Computed values

free-standing ZrO2 slab (parent phase: tetragonal P42/nmc, orientation: (101), cation layers: 6), indexed on a 3.6 × 3.6 × 5.2 Å cell, bare, doped with 1 Ca for Zr and 1 O vacancy per 45 Å² cell, dopants in the outermost cation layer / r²SCAN+rVV10 (remark: not checked against measurements) / effective coordination number averaged over Ca sites 6.6 / mean Ca bond distance 2.408 angstrom / mean net atomic charge of Ca from Bader analysis 1.62 e / minimum distance between Ca and the oxygen vacancy 4.04 angstrom / mean change in the vectors of bonds distant from the dopant sites 0.03 angstrom